Simulation summary

single Al atom adsorbed on the Au(111) surface at a biaxial tensile strain of 1.5% by r²SCAN+rVV10 → shortest interatomic distance to Au at the top of the lowest hopping barrier 2.39 Å, Δz from the clean surface's topmost atom, at the saddle point of the hop with the lowest activation energy 1.54 Å, Bader charge at the saddle point of the lowest-barrier hop 1.41 e, Hirshfeld spin moment (absolute value) of the diffusing adatom at the top of the lowest hopping barrier 0.00 Bohr magnetons
Ti(OiPr)4 adsorbed on Si0.5Ge0.5(100), with OH on each dimer's Si and H on its Ge, on alternate sides of the row, adsorbed without dissociation, 0.41/nm² by HSE06-D3//r²SCAN+rVV10 (remark: not checked against measurements; one random arrangement of the alloy) → ΔE_ads (negative means binding) -1.36 eV